Simulation summary

We ran rev-vdW-DF2 on the (10-11) surface of La4ZnAl2 (space group R-3m) (13.4 Å film) and found that its electron work function is 3.12 eV.

When an isolated sheet of SnSb3Te6 is calculated with HSE06, the electron work function is 4.98 eV.

When a (11-20) thin film of AgCu2 (~8 Å thick ({211} of the parent cubic lattice), outermost Ag replaced by Rh) is calculated with PBEsol, the electron work function is 4.79 eV.

We ran LDA on cubic HfRhPdSn (110) (space group F-43m) (slab thickness = 4.6 Å) and found that its electron work function is 4.08 eV.

When the (100) surface of Hf2TiC2 (space group C2/m) (9.5 Å film) is calculated with PBEsol, the electron work function is 3.15 eV.

When the (101) surface of NbRu3Ge2 (space group P4/mmm) (11.4 Å film) is calculated with vdW-DF-cx, the electron work function is 4.65 eV.

When tetragonal NiCu2Al (100) (space group I4/mmm) (slab thickness = 3.5 Å) is calculated with PBEsol, the electron work function is 4.51 eV.

We ran r2SCAN on a (100) thin film of YCu2Si2 (thickness ≈ 8 Å, Ni substituted for the outermost Cu) and found that its electron work function is 4.25 eV.